Simulation summary

Calculations on the Sc-Mg-Nb compound ScMgNb (P4/nmm, tetragonal) with DFT (r2SCAN) yield a V/N of 21.7 Å3/atom.

Calculations on rubidium barium vanadium fluoride (RbBa<sub>2</sub>VF<sub>8</sub>) (P2/m, monoclinic) with r2SCAN+U yield a V/N of 17.7 Å3/atom.

Calculations on the Ba-Al compound Ba<sub>9</sub>Al<sub>4</sub> (I4/m, tetragonal) with DFT (r2SCAN) yield a V/N of 43.9 Å3/atom.

With DFT (r2SCAN), we obtain for YCuSnS3 (Pnma) a V/N of 20.7 Å3/atom.

Calculations on the Sr-Ir-Zn compound Sr<sub>2</sub>Ir<sub>3</sub>Zn<sub>9</sub> (C2/c, monoclinic) with DFT (r2SCAN) yield a V/N of 17.6 Å3/atom.

Calculations on the Sc-Hf-Zn compound Sc<sub>2</sub>HfZn<sub>3</sub> (P-3m1, trigonal) with DFT (r2SCAN) yield a V/N of 18.1 Å3/atom.

With DFT (r2SCAN), we obtain for the Sr-Rh-Zn-Ga compound Sr<sub>2</sub>RhZn<sub>3</sub>Ga<sub>4</sub> (P-4m2, tetragonal) a V/N of 19.9 Å3/atom.

With DFT (r2SCAN), we obtain for La3Pd7B2 (R-3m) a V/N of 17.4 Å3/atom.

With DFT (r2SCAN), we obtain for Ca3Pd2Zn3 (Cmcm) a V/N of 21.6 Å3/atom.

With r2SCAN+U, we obtain for V<sub>2</sub>P<sub>3</sub>O<sub>10</sub> (P2<sub>1</sub>/m, monoclinic) a V/N of 11.7 Å3/atom.

Calculations on Y<sub>3</sub>CBi (Cmmm, orthorhombic) with DFT (r2SCAN) yield a V/N of 24.3 Å3/atom.

Calculations on Ca2Au12Zn5 (R-3m) with DFT (r2SCAN) yield a V/N of 18.4 Å3/atom.